crystal  system  method  remark  result
gas-phase reaction ZrCp2Me2 + HF → ZrCpMe2F + CpH  -  ωB97M(2)//PBE0-D3(BJ)  not checked against measurements; the barrier from the reactants' complex may be much higher  Δ‡H (one step, 298 K, from separated reactants) 77.3 kJ mol⁻¹
gas-phase reaction WF6 + SiH(NH2)3 → WHF5 + SiF(NH2)3  second reactant: a molecular model of a hydride on nitride; surface modeled: silicon nitride  PBE0-D3(BJ)//ωB97X-D3(BJ)  not checked against measurements; part of the path wasn't followed, so the barrier may be higher  activation enthalpy at 298 K relative to the separated reactants on the singlet surface 45.6 kJ mol⁻¹
gas-phase reaction SiMe3(iPr) → SiHMe3 + propene  -  r2SCAN-D4//PBE0-D3(BJ)  not checked against measurements  enthalpy of activation at 298 K (one step) 355.6 kJ mol⁻¹
the gas-phase reaction Cu(dmap) + H2O → Cu(OH) + Hdmap  dmap: 1-dimethylamino-2-propoxo  r2SCAN-D4//PBE0-D3(BJ)  not checked against measurements; the saddle lies below the separated products; the reactants first form a complex; the barrier from the reactants' complex may be much higher  Δ‡H (one step, 298 K, from separated reactants) -87.1 kJ mol⁻¹